DFT results

At the HSE06 (partly with r²SCAN force constants) + T-matrix and Boltzmann transport level, the point defect Mn_Si in 4H-silicon carbide in P6_3mc, #186 (4H polytype, quasi-cubic Si site, q = -1, spin moment 4 μB, defect density 1e20 cm⁻³, without phonon-carrier scattering, isotropic average) (remark: the same calculation in r2SCAN missed its lab check on dopants that give free carriers; the defect's scattering is probably a little low; leaves out scattering by the defect's spin or reorientation; rough, as its electronic state depends on the k-points) shows a phonon thermal conductivity kph at room temperature for a Casimir length of 20 nm of 24.1 W/m·K, a phonon thermal conductivity kph at room temperature for a Casimir length of 100 nm of 48.0 W/m·K and a phonon thermal conductivity kph at room temperature for a Casimir length of 1000 nm of 81.6 W/m·K. According to HSE06 (partly with r²SCAN force constants) + T-matrix and Boltzmann transport, the point defect C_O in α-gallium oxide (orientation-averaged, 1E20 defects/cm3, defect charge -1 e, 1 unpaired e⁻, free-carrier scattering not included) (remark: the same calculation in r2SCAN missed its lab check on dopants that give free carriers; leaves out scattering by the defect's spin or reorientation; the change in the bonds probably reaches beyond the atoms calculated) has a κL (300 K, defect mass perturbation only) of 14.7 W/m·K.